DFT results

Compound & Space group & Case & Method & Remark & Result \\
\hline
Pb₄S₂SeTe & I4̄m2 & under 0.5 GPa & r²SCAN & - & cell volume per atom 29.3 Å³/atom \\
Ga₇As₄Sb₃ & R3m & under 8 GPa & r²SCAN & without LO-TO splitting & highest Γ-point phonon frequency 299 1/cm \\